First-principles data

[r²SCAN] In5 Zn1 (P-6m2): Zn 3d orbital occupancy per atom = 10, centre of gravity of the occupied Zn 3d states with respect to the Fermi energy = -7.58 eV, In 5s orbital occupancy per atom = 1.3, centre of gravity of the occupied In 5s states with respect to the Fermi energy = -4.55 eV, In 5p orbital occupancy per atom = 1.8, centre of gravity of the occupied In 5p states with respect to the Fermi energy = -3.64 eV
[r2SCAN+rVV10] Ba2SiS4 (Pnma): Ba 5p orbital occupancy per atom = 6.0, occupied Ba 5p band center relative to the valence band maximum = -12.06 eV, Si 3p orbital occupancy per atom = 2.3, S 3p orbital occupancy per atom = 5.1, occupied S 3p band center relative to the valence band maximum = -1.82 eV
[r2SCAN+U] K2AgCoF6 (P-1): K 3p orbital occupancy per atom = 6.0, occupied K 3p band center relative to the valence band maximum = -12.07 eV, Ag 4d orbital occupancy per atom = 9.9, occupied Ag 4d band center relative to the valence band maximum = -1.17 eV, Co 3d orbital occupancy per atom = 6.7, occupied Co 3d band center relative to the valence band maximum = -5.62 eV
[r²SCAN] Ca2Ir5B4 (Fmmm): Ir 5d orbital occupancy per atom = 8.0, centre of gravity of the occupied Ir 5d states with respect to the Fermi energy = -3.32 eV, B 2p orbital occupancy per atom = 2.6, centre of gravity of the occupied B 2p states with respect to the Fermi energy = -4.32 eV
[r²SCAN] Hf6 In2 S1 (Fm-3m): S 3p orbital occupancy per atom = 4.3, occupied S 3p band center relative to the valence band maximum = -6.30 eV
[r²SCAN] Pt5 Sr2 Zn5 (Pmmm): Pt 5d orbital occupancy per atom = 9.4, centre of gravity of the occupied Pt 5d states with respect to the Fermi energy = -3.07 eV, Zn 3d orbital occupancy per atom = 10, centre of gravity of the occupied Zn 3d states with respect to the Fermi energy = -7.45 eV
[r²SCAN] ordered Hf0.5Zr0.5Co (P4/mmm): Hf 5d orbital occupancy per atom = 3.2, centre of gravity of the occupied Hf 5d states with respect to the Fermi energy = -2.59 eV, Zr 4d orbital occupancy per atom = 3.2, centre of gravity of the occupied Zr 4d states with respect to the Fermi energy = -2.45 eV, Co 3d orbital occupancy per atom = 7.7, centre of gravity of the occupied Co 3d states with respect to the Fermi energy = -2.48 eV
[r2SCAN+rVV10] Bi1 Br6 Ca1 Na1 (P-31c): Bi 6s orbital occupancy per atom = 2.0, occupied Bi 6s band center relative to the valence band maximum = -9.11 eV, Bi 6p orbital occupancy per atom = 2.0, Br 4p orbital occupancy per atom = 5.6, occupied Br 4p band center relative to the valence band maximum = -1.25 eV
[r²SCAN] Dy2 O14 S1 Te4 (P-1): S 3p orbital occupancy per atom = 1.2, occupied S 3p band center relative to the valence band maximum = -6.21 eV, O 2p orbital occupancy per atom = 4.9, occupied O 2p band center relative to the valence band maximum = -2.57 eV
[r²SCAN] Co1 Mg1 Ni1 Ti1 (F-43m): Ti 3d orbital occupancy per atom = 3.1, centre of gravity of the occupied Ti 3d states with respect to the Fermi energy = -2.06 eV, Co 3d orbital occupancy per atom = 7.9, centre of gravity of the occupied Co 3d states with respect to the Fermi energy = -2.13 eV, Ni 3d orbital occupancy per atom = 8.9, centre of gravity of the occupied Ni 3d states with respect to the Fermi energy = -2.27 eV
[r²SCAN] Co1 H6 Li3 (C2/m): Co 3d orbital occupancy per atom = 8.0, occupied Co 3d band center relative to the valence band maximum = -0.68 eV, H 1s orbital occupancy per atom = 1.4, occupied H 1s band center relative to the valence band maximum = -2.95 eV
[r2SCAN+rVV10] Cs1 Li1 S3 Th1 (Cmcm): Cs 5p orbital occupancy per atom = 6.0, occupied Cs 5p band center relative to the valence band maximum = -7.07 eV, Th 6d orbital occupancy per atom = 2.3, Th 5f orbital occupancy per atom = 0.7, occupied Th 5f band center relative to the valence band maximum = -0.69 eV, S 3p orbital occupancy per atom = 4.9
[r²SCAN] Cs4 F10 Zn3 (Cmce): Cs 5p orbital occupancy per atom = 5.9, occupied Cs 5p band center relative to the valence band maximum = -5.32 eV, Zn 3d orbital occupancy per atom = 10, occupied Zn 3d band center relative to the valence band maximum = -2.89 eV, F 2p orbital occupancy per atom = 5.8, occupied F 2p band center relative to the valence band maximum = -1.94 eV
[r2SCAN+U] Ge1 Ni1 O6 Sc2 (R3): Ni 3d orbital occupancy per atom = 8.2, occupied Ni 3d band center relative to the valence band maximum = -2.35 eV, Sc 3d orbital occupancy per atom = 1.1, occupied Sc 3d band center relative to the valence band maximum = -2.77 eV, Ge 4s orbital occupancy per atom = 0.6, occupied Ge 4s band center relative to the valence band maximum = -7.41 eV
[r²SCAN] Ag3RuCl2F6 (C2/m): Ag 4d orbital occupancy per atom = 9.8, occupied Ag 4d band center relative to the valence band maximum = -1.88 eV, Ru 4d orbital occupancy per atom = 5.3, occupied Ru 4d band center relative to the valence band maximum = -5.34 eV, Cl 3p orbital occupancy per atom = 5.5, occupied Cl 3p band center relative to the valence band maximum = -2.95 eV
[r²SCAN] WRu3 (I4/mmm): W 5d orbital occupancy per atom = 4.7, centre of gravity of the occupied W 5d states with respect to the Fermi energy = -3.21 eV, Ru 4d orbital occupancy per atom = 7.2, centre of gravity of the occupied Ru 4d states with respect to the Fermi energy = -2.95 eV
[r²SCAN] Ca6 Cu1 Ni2 (Immm): Ni 3d orbital occupancy per atom = 9.2, centre of gravity of the occupied Ni 3d states with respect to the Fermi energy = -1.48 eV, Cu 3d orbital occupancy per atom = 9.9, centre of gravity of the occupied Cu 3d states with respect to the Fermi energy = -2.54 eV
[r2SCAN+rVV10] C11H10Cl2N2NiO (P-1): N 2p orbital occupancy per atom = 3.5, occupied N 2p band center relative to the valence band maximum = -5.26 eV, H 1s orbital occupancy per atom = 0.7, occupied H 1s band center relative to the valence band maximum = -6.45 eV, Ni 3d orbital occupancy per atom = 8.3, occupied Ni 3d band center relative to the valence band maximum = -2.22 eV
[r2SCAN+rVV10] Hg1 K2 Na2 P2 (R-3m): K 3p orbital occupancy per atom = 6.0, occupied K 3p band center relative to the valence band maximum = -14.23 eV, Hg 5d orbital occupancy per atom = 9.9, occupied Hg 5d band center relative to the valence band maximum = -7.09 eV, P 3p orbital occupancy per atom = 4.6, occupied P 3p band center relative to the valence band maximum = -1.08 eV
[r²SCAN] Cu1 Mg1 Pd1 Sc1 (F-43m): Sc 3d orbital occupancy per atom = 1.9, centre of gravity of the occupied Sc 3d states with respect to the Fermi energy = -2.14 eV, Pd 4d orbital occupancy per atom = 9.4, centre of gravity of the occupied Pd 4d states with respect to the Fermi energy = -3.48 eV, Cu 3d orbital occupancy per atom = 9.8, centre of gravity of the occupied Cu 3d states with respect to the Fermi energy = -3.17 eV
[r²SCAN] Ge1 Sb1 V6 (Pm-3): Sb 5s orbital occupancy per atom = 1.4, centre of gravity of the occupied Sb 5s states with respect to the Fermi energy = -10.94 eV, Sb 5p orbital occupancy per atom = 3.7, centre of gravity of the occupied Sb 5p states with respect to the Fermi energy = -4.46 eV
[r²SCAN] Ca1 La1 Si2 Zn2 (P-3m1): Si 3p orbital occupancy per atom = 3.9, centre of gravity of the occupied Si 3p states with respect to the Fermi energy = -2.34 eV
[r2SCAN+rVV10] Ho4 Po3 S4 (C2/m): Ho 5d orbital occupancy per atom = 1.9, Po 6p orbital occupancy per atom = 4.3, occupied Po 6p band center relative to the valence band maximum = -1.93 eV, S 3p orbital occupancy per atom = 4.7, occupied S 3p band center relative to the valence band maximum = -2.84 eV
[r²SCAN] Cu3 Ir1 La2 Sn4 (P-4m2): Cu 3d orbital occupancy per atom = 9.7, centre of gravity of the occupied Cu 3d states with respect to the Fermi energy = -3.39 eV, Sn 5s orbital occupancy per atom = 1.4, centre of gravity of the occupied Sn 5s states with respect to the Fermi energy = -7.75 eV, Sn 5p orbital occupancy per atom = 2.9, centre of gravity of the occupied Sn 5p states with respect to the Fermi energy = -3.08 eV